Computed values

Within r²SCAN, the (101) Mn3Tm2Si5 surface in No. 128 (outermost layer Tm2Si2, subsurface 2 Si) is found to have a surface energy γ of 1.37 J/m2.
Within r²SCAN, the (11-22) SrGeTeO6 surface in No. 149 (outermost layer O, subsurface 2 O) is found to have a surface energy γ of 1.04 J/m2.
The (110) surface of Fe2C in Pnnm (ending in Fe over Fe and 2 C) was studied in r²SCAN, where its surface energy γ equals 2.01 J/m2.
Within r²SCAN, the (013) Ga4Sr3 surface in No. 71 (outermost layer half a plane of Sr, subsurface Ga) is found to have a surface energy γ of 0.83 J/m2.
the (010) Sc6N5 surface in No. 12 (outermost layer half a plane of Sc2N, subsurface Sc2N2) was studied in r²SCAN, where its surface energy γ equals 1.93 J/m2.
Experiment gives ZrO2 (tetragonal, P42/nmc) a mean surface energy of 0.9 J/m² (nanostructure, surface enthalpy, nanocrystalline samples, area from XRD crystallite size, oxide melt solution calorimetry). the (001) tetragonal ZrO2 surface (outermost layer O, subsurface Zr) was studied in r²SCAN, where its surface energy γ equals 1.40 J/m2.
Within r²SCAN, the (10-11) ZnP2N4 surface in No. 148 (outermost layer ZnN3, subsurface PN) is found to have a surface energy γ of 2.16 J/m2.
the (010) InMg2AgSe4 surface in No. 8 (outermost layer InMg2AgSe4, subsurface InMg2AgSe4) was studied in r2SCAN+rVV10, where its surface energy γ equals 0.51 J/m2.